Within r2SCAN+rVV10, the W/o-Hf0.5Zr0.5O2/W stack in short circuit ((001)-oriented Pca2_1 film, (110)-oriented metal) (8 cation planes thick, ordered alloy, bcc W strained to fit the film, abrupt single-domain model, polarization counted from cubic fluorite, polarized from bottom to top, with one added O atom in the top electrode, one per 79 Å², neutral cell, planes counted from the interface that the polarization points away from) (remark: not checked against measurements) is found to have a polar cation–anion offset (out of plane, cation plane no. 2) of 0.29 Å, a polar cation–anion offset (out of plane, cation plane no. 3) of 0.31 Å, a polar cation–anion offset (out of plane, cation plane no. 4) of 0.31 Å, a polar cation–anion offset (out of plane, cation plane no. 5) of 0.31 Å, a polar cation–anion offset (out of plane, cation plane no. 6) of 0.32 Å and a polar cation–anion offset (out of plane, cation plane no. 7) of 0.32 Å.